DFT results

sX-LDA run on CuBSSe in Cc, -0.8% (100) biaxial strain finished: strong optical absorption onset E_onset at 10 μm⁻¹ = 3.565 eV, reflectance at 589 nm = 24.39 %, real refractive index (589 nm) = 2.951, imaginary refractive index (589 nm) = 0.000, real refractive index (193 nm) = 2.167, imaginary refractive index (193 nm) = 1.395
DFT (PBEsol) run on Co2NiPtAl4 in Pmm2 finished: longitudinal wave velocity of the polycrystalline aggregate = 5.728 km s⁻¹, S-wave velocity of the polycrystalline material = 2.736 km s⁻¹, elastic-constant Debye temperature T_D = 397.4 K
SCAN run on TiTaMo4 in Cmmm (remark: doubtful: it includes the strain energy of another functional's geometry) finished: enthalpy of formation = -0.17 eV atom⁻¹
DFT (LDA) run on C12H12Br4CuN2 in P-1 (remark: doubtful: it includes the strain energy of another functional's geometry) finished: enthalpy of formation = -0.17 eV atom⁻¹
DFT (r2SCAN) run on Y6ScGaN8 in P2/m, +3% (001) biaxial strain finished: calculated minimum vertical band gap = 0.721 eV
hybrid DFT (HSE06) run on Mg4NiRhCo2Sb4 in I222 finished: magnetization M = 0.34 Bohr magnetons per atom
PET-OMat-S (machine-learned potential) run on TiTa2NiSi4 in Pmm2 finished: G_Hill = 55.97 GPa, VRH Young's modulus = 150.3 GPa, ν_H = 0.343, longitudinal wave velocity of the polycrystalline aggregate = 5.361 km s⁻¹, S-wave velocity of the polycrystalline material = 2.621 km s⁻¹, elastic-constant Debye temperature T_D = 357.0 K
PET-OMat-S (machine-learned potential) run on Fe6IrAl in R-3m (remark: without LO-TO splitting) finished: maximum zone-center phonon frequency (no LO-TO splitting) = 336 cm⁻¹